Simulation summary

Within MN15-L, GaO6SbTe in P312 is found to have a calculated energy gap of 1.81 eV.